[DFT-r2SCAN] monoclinic Ba2GeTe5 (#8): heat of formation = -1.0 eV atom⁻¹
[DFT-PBEsol] monoclinic Ta4CO (#12): electronic density of states near the Fermi level (within about 0.2 eV) = 0.448 states/eV per atom, VRH shear modulus G = 92.51 GPa, Young's modulus (Voigt–Reuss–Hill average) = 248.6 GPa, VRH Poisson's ratio = 0.343, polycrystalline longitudinal sound velocity = 5.008 km s⁻¹, shear sound speed (polycrystalline) = 2.446 km s⁻¹
[DFT-HSE06] trigonal In4P2AsSb (#156), at 1 GPa: computed VBM–CBM gap = 0.0 eV
[DFT-HSE06] orthorhombic Ca2Au (#64), [100] axis strained uniaxially by -1% (remark: without LO-TO splitting): maximum zone-center phonon frequency (no LO-TO splitting) = 173 cm-1
[DFT (LDA)] tetragonal Si3CGe2 (#119), [110] axis strained uniaxially by -2.4%: electronic density of states near the Fermi level (within about 0.2 eV) = 0.082 states/eV per atom, strain-induced change in total energy = 4.241 meV/atom, stress along the uniaxial loading direction (positive for tension) = -3.247 GPa
[DFT-r2SCAN] rhombohedral Mo4Pt (#166): density = 12.31 g/cm^3, mean NN distance = 2.597 Å, unit-cell parameter a = 4.469 Å, c-axis lattice parameter = 13.54 Å, mean bond length between the Mo site and its 14 nearest neighbours = 2.912 Å
[DFT-HSE06] rhombohedral CaLaNS (#160): computed VBM–CBM gap = 2.9 eV
[WC] cubic Pt7Ag (#225): V/N = 15 Å3/atom